Calculated properties

Mn2Ge (space group No. 139) by DFT (LDA) -> total magnetic moment per atom 1.0 μB/atom
CrPd2O6 (space group C2/m) by r²SCAN+rVV10 -> total magnetic moment per atom 0.2 μB/atom
Fe7Ni3(100) surface (space group No. 12), thickness t = 6.3 Å by DFT-PBEsol -> total magnetic moment per atom 2.0 μB/atom
Ti4NbGa3(101) surface (space group No. 140), thickness t = 11.2 Å by hybrid DFT (HSE06) -> total magnetic moment per atom 0.4 μB/atom
VCr3Fe10 (space group Amm2) by DFT (r2SCAN) (remark: doubtful) -> total magnetic moment per atom 1.5 μB/atom
MnCo (space group Pmma), (100) surface, 5.8 Å film by DFT (r2SCAN) -> total magnetic moment per atom 2.8 μB/atom
NbRu2Fe(110) surface (space group No. 123), thickness t = 6.6 Å by DFT (r2SCAN) -> total magnetic moment per atom 1.0 μB/atom
chromous bromide (space group No. 136) by HISS -> total magnetic moment per atom 1.3 μB/atom
La3FeC3(001) surface (space group No. 63), thickness t = 5.4 Å by DFT (r2SCAN) -> total magnetic moment per atom 0.3 μB/atom
CrGaSe3 (space group Cmc21) by r²SCAN+rVV10 -> total magnetic moment per atom 0.6 μB/atom
Ba2RuO2Se2(010) surface (space group No. 12), thickness t = 4.0 Å by DFT-PBEsol -> total magnetic moment per atom 0.3 μB/atom
Ca4FeO5(100) surface (space group No. 87), thickness t = 3.7 Å by DFT (r2SCAN) -> total magnetic moment per atom 0.4 μB/atom
VPtS4 (space group C2/m), sheet, 1 layer by rVV10 -> total magnetic moment per atom 0.2 μB/atom
Fe5PtPdNi3 (space group No. 99) by DFT (r2SCAN) -> total magnetic moment per atom 1.7 μB/atom
VRuIrGa(110) surface (space group No. 216), thickness t = 8.5 Å by DFT-PBEsol -> total magnetic moment per atom 0.0 μB/atom
manganese monoboride(001) surface (space group No. 63), thickness t = 13.2 Å by DFT (r2SCAN) -> total magnetic moment per atom 1.1 μB/atom
Cr2As(100) surface (space group No. 129), thickness t = 5.2 Å by DFT-PBEsol (remark: doubtful) -> total magnetic moment per atom 1.3 μB/atom
Mn2SSe2 (space group No. 166) by HSEsol -> total magnetic moment per atom 1.6 μB/atom
TaMnCo2 (space group No. 225) by vdW-DF-C09 -> total magnetic moment per atom 1.4 μB/atom
Ba3FeSn2O9 (space group No. 164) by r²SCAN+rVV10 -> total magnetic moment per atom 0.3 μB/atom
CoPd5(100) surface (space group No. 65), thickness t = 3.8 Å by DFT-PBEsol -> total magnetic moment per atom 0.7 μB/atom
CoPt4Ni4(100) surface (space group No. 139), thickness t = 7.9 Å by HISS -> total magnetic moment per atom 0.9 μB/atom
Cd4FeOSe4(100) surface (space group No. 82), thickness t = 18.1 Å by v2-sregTM -> total magnetic moment per atom 0.4 μB/atom
Fe2Co3(0001) surface (space group No. 166), thickness t = 8.1 Å by DFT-PBEsol -> total magnetic moment per atom 2.1 μB/atom
MnPt4Fe5 (space group No. 83) by DFT (LDA) -> total magnetic moment per atom 1.8 μB/atom
MoMn2Al(110) surface (space group No. 225), thickness t = 8.2 Å by DFT-PBEsol -> total magnetic moment per atom 0.6 μB/atom
CrRhPt4 (space group Cm) by DFT (r2SCAN) -> total magnetic moment per atom 0.4 μB/atom
Co8Sn (space group I4/mmm), (100) surface, 11.3 Å film by hybrid DFT (HSE06) (remark: doubtful: the run may have ended in a false, metastable or unconverged electronic or spin state) -> total magnetic moment per atom 1.7 μB/atom
Mo2VSe6 (space group No. 8), sheet, 2-layer by rVV10 -> total magnetic moment per atom 0.1 μB/atom
MnIr4 (space group I4/m), (110) surface, 8.5 Å film by hybrid DFT (HSE06) (remark: not the ground state) -> total magnetic moment per atom 0.9 μB/atom
PtNiF2 (space group R-3m) by HSE12 -> total magnetic moment per atom 0.6 μB/atom
CrAl4 (space group I4/m), (110) surface, 9.1 Å film by hybrid DFT (HSE06) -> total magnetic moment per atom 0.7 μB/atom